DFT results

Compound; Space group; Functional; Remark; Highest zone-center phonon frequency [cm-1]
tetragonal PdMoTa2; P4/mmm, No. 123; EAM (force field); without LO-TO splitting; 176
hexagonal InAu2La3Mg3; P-62m, No. 189; DFT (PBEsol); without LO-TO splitting; 255
PtSe2Br2; C2/m; rVV10; without LO-TO splitting; 233
tetragonal Pt4Fe; I4/m, No. 87; MEAM (force field); without LO-TO splitting; 187
BeTlBr3; C2/m; PET-MAD-S 1.6 (machine-learned potential); without LO-TO splitting; 532
Y2SbTe; P4/mmm; DFT (PBEsol); without LO-TO splitting; 183
tetragonal Co2SrPAs; I4mm, No. 107; MACE-MPA-0 (machine-learned potential); without LO-TO splitting; 335
tetragonal Mn5VNb4; P4/mmm, No. 123; DFT (PBEsol); without LO-TO splitting; 340
Pb4SnS3Se2; Imm2; DFT (PBEsol); without LO-TO splitting; 220
tetragonal BiIn2Ti5; I4/mmm, No. 139; PET-OMat-S (machine-learned potential); without LO-TO splitting; 233
Au7Cu2; P-62m; DFT (PBEsol); without LO-TO splitting; 176
Pt4Cu3Sn; I4/mmm; SevenNet-0 (machine-learned potential); without LO-TO splitting; 176
Sc2Pd3Au4; C2/m; PET-OMAD-S (machine-learned potential); without LO-TO splitting; 226
rhombohedral ordered AlAs0.5Sb0.5; R-3m, No. 166; PET-OMat-S (machine-learned potential); without LO-TO splitting; 284
MgCo4Ga3; R-3m; r2SCAN meta-GGA; without LO-TO splitting; 366
Hg2ZnTe3; I-4m2; Stillinger-Weber (force field); without LO-TO splitting; 258
tetragonal NiPtCoFe3; P4mm, No. 99; PET-OMat-S (machine-learned potential); without LO-TO splitting; 257
monoclinic ordered Rb0.4Na0.6Br; C2/m, No. 12; PET-OMat-S (machine-learned potential); without LO-TO splitting; 176
monoclinic Au6PdMg2; C2/m, No. 12; DFT (PBEsol); without LO-TO splitting; 275
monoclinic NiScLaS3; P21/m, No. 11; PET-OMat-S (machine-learned potential); without LO-TO splitting; 328
orthorhombic SnNi2Sb; Pmmn, No. 59; DFT (PBEsol); without LO-TO splitting; 279
Ta2WMoP4; P-6m2; SevenNet-0 (machine-learned potential); without LO-TO splitting; 359
tetragonal PdMoV2; P4/mmm, No. 123; DFT (PBEsol); without LO-TO splitting; 287
TaMo8; I4/mmm; DFT (PBEsol); without LO-TO splitting; 275
BaMnFeP2; I-4m2; DFT (PBEsol); without LO-TO splitting; 424
trigonal Al3CuPt; P3m1, No. 156; DFT (PBEsol); without LO-TO splitting; 375
MgZn5O6; C2/m; rigid-ion Morse (force field); without LO-TO splitting; 719
tetragonal Co3Rh; P4/mmm, No. 123; MACE-MPA-0 (machine-learned potential); without LO-TO splitting; 222
tetragonal AgRaLiAs2; I-4m2, No. 119; PET-MAD-S 1.6 (machine-learned potential); without LO-TO splitting; 301
RaAg2SnS4; I222; DFT (PBEsol); without LO-TO splitting; 337
rhombohedral AlIn4N2As3; R3m, No. 160; PET-OMat-S (machine-learned potential); without LO-TO splitting; 667
tetragonal Ag5Zr3; P4/mmm, No. 123; PET-MAD-S 1.6 (machine-learned potential); "doubtful: it relaxed to a cell whose proportions differ from the given one's by over 8%; without LO-TO splitting"; 184